DFT results

With HSE06 ΔSCF on r²SCAN+rVV10 geometries, we obtain for a Sb atom (in C10H28GeO2SbSi2; bonded to 2 Si and Ge) of the adsorbed product of the step O-Ge(OEt)3* + Sb(SiMe3)3 → O-Ge(OEt)2(Sb(SiMe3)2)* + SiMe3(OEt) (earlier: Ge(OEt)4 binds at O-H and loses OEt as EtOH) on α-cristobalite SiO$_2$(101) surface with 4.9 single silanol groups per nm² (coverage 0.61 per nm²) (remark: its lab check passed, but had no case like this; its calibration, in a metal, may not carry over; the product may have lower forms; less sure, as electrons probably drifted into a level that the hole pulls down) a Sb 3d5/2 BE (vs. E$_{vac}$ of the adsorbate-free surface, one-point calibration to experiment) of 534.07 eV.
Calculations on a Sb atom (bonded to 3 Cu of the surface) of reacted SbI3 (split into Sb (on Cu) and 3 × I (on Cu)) on adsorbate-free Cu(111) (coverage 1.14 per nm²) with r²SCAN ΔSCF on r²SCAN+rVV10 geometries (remark: its lab check passed, but had no case like this; its calibration, in a metal, may not carry over; other products may be lower) yield a Sb 3d5/2 core-level binding energy relative to E$_F$ (calibrated against one experimental peak) of 526.94 eV.